First-principles data

1. Ta2NbC3 in P-3m1: PBEsol lowest optical phonon at the zone centre (negative if imaginary) 109.4 cm⁻¹